RPBE run on ThCr2Si2-type SrCo2Si2 (space group I4/mmm), (001) surface finished: Cl adsorption energy (RPBE) = -2.456 eV